Compound & System & Method & Remark & Au 4f7/2 binding energy (referenced to the Fermi level, calibrated to one measured line) [eV] & ΔE$_{B}$(Au 4f7/2) relative to the substrate line [eV] \\
\hline
clean Au(111) & surface Au atom (bonded to 9 Au, and to Cl of the adsorbate; level with the adsorbate-free surface's top heavy atom; one of 3 alike) beside the adsorbed product of the step SiH2Cl2 → SiH2Cl* + Cl*, coverage 0.86 per nm² & RPBE ΔSCF on r²SCAN+rVV10 geometries & its lab check passed, but had no case like this; the real surface's full reconstruction is left out; the product may have lower forms & 83.55 & -0.39 \\